{"compound": "CuSi2P3", "space_group": "Cc", "method": "r²SCAN+rVV10", "magnetic moment [μB per atom]": 0.00}
{"compound": "calcium titanium tungsten oxide Ca2TiWO6", "space_group": "No. 14", "method": "r²SCAN+U+rVV10", "magnetic moment [μB per atom]": 0.00}
{"compound": "bismuth gallium telluride Bi2Ga2Te5", "space_group": "No. 164", "method": "r²SCAN+rVV10", "magnetic moment [μB per atom]": 0.00}
{"compound": "YHf2B6", "space_group": "P6/mmm", "method": "r²SCAN", "magnetic moment [μB per atom]": 0.00}
{"compound": "InAs2Se6", "space_group": "No. 15", "method": "r²SCAN+rVV10", "magnetic moment [μB per atom]": 0.00}
{"compound": "Ag2TeS3", "space_group": "No. 9", "method": "rev-vdW-DF2", "magnetic moment [μB per atom]": 0.00}
{"compound": "calcium tin oxide Ca2SnO4", "space_group": "No. 55", "method": "PBE0", "magnetic moment [μB per atom]": 0.00}
{"compound": "RuZn6 intermetallic", "space_group": "No. 225", "method": "r²SCAN", "magnetic moment [μB per atom]": 0.00}
{"compound": "Ag6CrCl12", "space_group": "R-3", "method": "r²SCAN+rVV10", "remark": "the magnetic order is undecided", "magnetic moment [μB per atom]": 0.14}
{"compound": "Tb3Co2Zn3 intermetallic", "space_group": "No. 63", "method": "r²SCAN", "remark": "4f moments left out", "magnetic moment [μB per atom]": 0.00}
{"compound": "SrZnBi2 intermetallic", "space_group": "No. 139", "method": "GGA-PBEsol", "magnetic moment [μB per atom]": 0.00}
{"compound": "Ca2MnSbO6", "space_group": "P21/m", "method": "r²SCAN+U", "magnetic moment [μB per atom]": 0.00}
{"compound": "hafnium sulfide HfS3", "space_group": "No. 11", "method": "r²SCAN+rVV10", "magnetic moment [μB per atom]": 0.00}
{"compound": "tin vanadium oxide SnV4O12", "space_group": "No. 5", "method": "r²SCAN", "magnetic moment [μB per atom]": 0.00}
{"compound": "MgB2O4", "space_group": "No. 15", "method": "HSEsol", "magnetic moment [μB per atom]": 0.00}
{"compound": "Ni2Ge3O8", "space_group": "No. 166", "method": "r²SCAN+U", "magnetic moment [μB per atom]": 0.00}